DFT results

compound & case & method & remark & ground-state intrinsic atomic orbital (IAO) charge on the carbon atom [e] \\
\hline
nitrided SiO$_{2}$/4H-SiC (polar faces) & C atom (bonded to 4 Si at 1.78 to 1.87 Å; 2.7 Å from the defect's centre; 1.6 Å into the 4H-SiC from the interface at the Si face (0001) of 4H-SiC) at interstitial H (charge +1; 1.1 Å into the amorphous SiO2 from the interface at the Si face (0001) of 4H-SiC) in a stack & HSE06 & one small model of the interface & -1.09 \\